## L12 Fe3Ge, neutral N interstitial (N_i), 32-atom supercell
PBEsol results
largest atomic shift in the host crystal: 0.059 Å

## AuInSn2, (110) thin film, thickness t ≈ 7 Å (ordered-cell indices), Ag substitution at the outermost In sites
PBEsol results
remark: doubtful
work function Φ: 4.46 eV

## Sb4Se3Te3 in P2/m
rev-vdW-DF2 results
enthalpy of formation: -0.19 eV/atom

## InBiSb6Te12 in Pm
rev-vdW-DF2 results
theoretical bandgap: 0.00 eV

## ordered SnS0.25Se1.75 in No. 6, P dopant on a Se site (PSe) (site 4 of 7), 1 out of 14
MACE-MPA-0 (machine-learned potential) results
remark: doubtful: it includes the strain energy of another functional's geometry
substitution energy E_sub: 1.69 eV

## GeSiO4 in P21/c
SevenNet-0 (machine-learned potential) results
enthalpy of formation: -2.13 eV/atom

## CuPt-ordered InAs0.5Sb0.5
PBEsol results
lattice parameter along the a axis: 4.462 Å
unit cell dimension c: 21.87 Å

## Ge4SSe2Te in Pm, Sb substituting for Se (site 1 of 2), 1 in 8
r²SCAN+rVV10 results
remark: doubtful: it includes the strain energy of another functional's geometry
substitution energy E_sub: 1.64 eV

## InGaAsSb in P3m1, neutral As vacancy (next to 1 Ga and 3 In), 32-atom cell
HSE06 results
theoretical ε(lowest unoccupied) − ε(highest occupied): 0.000 eV

## zinc tin nitride (ZnSnN2) in No. 160, neutral Zn monovacancy (VZn), 28-atom supercell
LDA results
largest local magnetic moment (spin contribution): 0.457 μB

## cesium chloride (CsCl) in No. 221, (110) face, thickness t = 8.4 Å
PBE results
remark: doubtful: it includes the strain energy of another functional's geometry
E_surf: 0.10 J m⁻²

## (111)-oriented L12 MgAg3 surface in No. 221, thickness t = 4.7 Å
LDA results
remark: doubtful
DOS near EF (about ±0.2 eV): 0.319 states/eV per atom

## InAlBN3 in No. 8, neutral B on the Al site (BAl) (site 2 of 2), 36-atom cell, μi = μi(pure element)
PET-OMat-S (machine-learned potential) results
defect formation energy: 1.25 eV

## MgHfP2 in R-3m, Ge substituting for P, 1 in 14
PBE results
remark: doubtful: it includes the strain energy of another functional's geometry
substitution energy E_sub: 1.96 eV

## InScZnO4 in R3m, neutral O vacancy (next to 3 In and 1 Zn), 28-atom cell
LDA results
average outward breathing displacement of the defect's nearest neighbours: -0.101 Å
largest atomic shift in the host crystal: 0.322 Å

## Al3BN4 in No. 215
PBE results
crystal density: 3.268 g/cm^3
mean distance to the closest neighbouring atom: 1.746 Å
lattice parameter along the a axis: 4.219 Å
B–neighbour distance averaged over the 4 closest atoms: 1.661 Å
Al–neighbour distance averaged over the 4 closest atoms: 1.889 Å